DFT results

compound  symmetry  case  functional  result
HfSnO4  Cmmm, No. 65  +1% (001) biaxial strain  DFT-PBEsol  longest distance from Hf to its first shell of neighbours 2.111 Å; strain normal to the (001) plane -0.635 %
PbHf3Se8  Cmmm, No. 65  -0.75% [010] uniaxial strain  DFT-PBEsol  longest distance from Hf to its first shell of neighbours 2.708 Å; mean transverse strain 0.157 %
Hf5TaN6  Amm2, No. 38  -  DFT-PBE  longest distance from Hf to its first shell of neighbours 2.294 Å
HfZrO4  Cmmm  -  DFT-PBE  longest distance from Hf to its first shell of neighbours 2.100 Å
HfNb5N6  C2/m, No. 12  -0.75% [100] uniaxial strain  DFT-PBE  longest distance from Hf to its first shell of neighbours 2.225 Å; mean transverse strain 0.252 %
CrTiHfN3  Imm2, No. 44  +1% (001) biaxial strain  DFT-PBEsol  longest distance from Hf to its first shell of neighbours 2.204 Å; strain normal to the (001) plane -0.763 %
Hf5S6Se2Te2  Cm, No. 8  +1% [100] uniaxial strain  PBE+D3(BJ)  longest distance from Hf to its first shell of neighbours 2.895 Å; mean transverse strain -0.357 %
HfZr2VN4  Pmm2, No. 25  +2.4% [010] uniaxial strain  DFT-PBE  longest distance from Hf to its first shell of neighbours 2.312 Å; mean transverse strain -0.363 %
HfZrNb2O8  Amm2, No. 38  +1% (001) biaxial strain  DFT (r2SCAN)  longest distance from Hf to its first shell of neighbours 2.394 Å; strain normal to the (001) plane -0.475 %
ordered Hf0.5Ti0.5O2  P2_1/m, No. 11  +3.6% [010] uniaxial strain  DFT-PBEsol  longest distance from Hf to its first shell of neighbours 2.318 Å; mean transverse strain -0.736 %
ordered Hf0.75Ti0.25N  C2/m, No. 12  +1.5% (010) biaxial strain  DFT-PBE  longest distance from Hf to its first shell of neighbours 2.332 Å; strain normal to the (010) plane -0.968 %
Hf2TiVN4  P2/m, No. 10  -1.6% (001) biaxial strain  DFT-PBE  longest distance from Hf to its first shell of neighbours 2.214 Å; strain normal to the (001) plane 1.129 %
HfZr2CN2  C2/m, No. 12  -0.5% (001) biaxial strain  DFT-PBEsol  longest distance from Hf to its first shell of neighbours 2.294 Å; strain normal to the (001) plane 0.342 %
ordered Hf0.6Zr0.4N  C2/m, No. 12  -1.6% [001] uniaxial strain  DFT-PBE  longest distance from Hf to its first shell of neighbours 2.286 Å; mean transverse strain 0.361 %
Hf3TiS8  P2/m  +0.75% biaxial strain in the (001) plane  PBE+D3(BJ)  longest distance from Hf to its first shell of neighbours 2.537 Å; strain normal to the (001) plane -0.292 %
monoclinic HfO2  P2_1/c, No. 14  +0.75% (001) biaxial strain  DFT-PBE  longest distance from Hf to its first shell of neighbours 2.269 Å; strain normal to the (001) plane -0.659 %
ordered Hf1.5Zr0.5N  Amm2, No. 38  -3% (001) biaxial strain  DFT-PBE  longest distance from Hf to its first shell of neighbours 2.269 Å; strain normal to the (001) plane 1.916 %
Hf2ZrTiO8  C2/m, No. 12  -1.5% (001) biaxial strain  DFT-PBE  longest distance from Hf to its first shell of neighbours 2.101 Å; strain normal to the (001) plane 1.811 %
HfCoNi2Si4  Pm, No. 6  +0.8% [100] uniaxial strain  DFT-PBE  longest distance from Hf to its first shell of neighbours 3.425 Å; mean transverse strain -0.296 %
HfNbN2  C2/m  -1.2% uniaxial strain along [100]  DFT-PBE  longest distance from Hf to its first shell of neighbours 2.287 Å; mean transverse strain 0.329 %
ZrHf2TiS8  C222, No. 21  +2% [001] uniaxial strain  DFT-PBE  longest distance from Hf to its first shell of neighbours 2.534 Å; mean transverse strain -0.828 %
FeB-type HfSi  Pnma, No. 62  +2% [100] uniaxial strain  DFT (r2SCAN)  longest distance from Hf to its first shell of neighbours 2.912 Å; mean transverse strain -0.554 %
HfAg5Sn2  Pmm2, No. 25  +1% (100) biaxial strain  DFT (r2SCAN)  longest distance from Hf to its first shell of neighbours 3.326 Å; strain normal to the (100) plane -0.922 %
HfNbSn2S8  Cm, No. 8  -0.5% (100) biaxial strain  PBE+D3(BJ)  longest distance from Hf to its first shell of neighbours 2.578 Å; strain normal to the (100) plane 0.290 %
HfWO4  P2_1/c, No. 14  +1% [010] uniaxial strain  DFT (LDA)  longest distance from Hf to its first shell of neighbours 2.126 Å; mean transverse strain -0.437 %
HfZr4V2N7  Cm, No. 8  +1% (001) biaxial strain  DFT-PBEsol  longest distance from Hf to its first shell of neighbours 2.328 Å; strain normal to the (001) plane -0.625 %
HfZrTi2N4  Pmmm  +1.2% biaxial strain in the (100) plane  DFT-PBEsol  longest distance from Hf to its first shell of neighbours 2.218 Å; strain normal to the (100) plane -0.716 %
HfV3Si8  Amm2, No. 38  -  DFT-PBEsol  longest distance from Hf to its first shell of neighbours 2.832 Å
ordered Hf0.375Ti0.625Si  Pmm2, No. 25  at a pressure of 10 GPa  DFT (r2SCAN)  longest distance from Hf to its first shell of neighbours 2.826 Å; change in volume -8.487 %
HfZr2O6  Immm  -  DFT (LDA)  longest distance from Hf to its first shell of neighbours 2.165 Å
HfGeSi4N8  Pm  +2.4% biaxial strain in the (001) plane  DFT-PBEsol  longest distance from Hf to its first shell of neighbours 2.023 Å; strain normal to the (001) plane -1.727 %
Hf3Ti3N4O6  Cm, No. 8  +1.2% (001) biaxial strain  DFT (r2SCAN)  longest distance from Hf to its first shell of neighbours 2.205 Å; strain normal to the (001) plane -0.781 %